First-principles data

Within r2SCAN+rVV10, MeOH adsorbed on bare monoclinic HfO2(-111) (coverage 0.76 per nm², intact) is found to have a shortest bond from adsorbate O to surface Hf of 2.22 Å, a shortest O-H···O hydrogen bond length, from the adsorbate's H to the acceptor of 1.45 Å, a maximum change in O–H bond length upon adsorption of 0.096 Å, a maximum change in C–O bond length upon adsorption of 0.009 Å and a maximum change in C–H bond length upon adsorption of -0.008 Å.